DFT results

Cu2Al3 [Immm] (+1.6% uniaxial strain along [100]) was studied in PBE+D3(BJ), where its theoretical VBM–CBM gap equals 0.00 eV. In3P2As [Cm] (Cm order with 44% unlike pairs) was studied in DFT (r2SCAN), where its theoretical VBM–CBM gap equals 0.72 eV.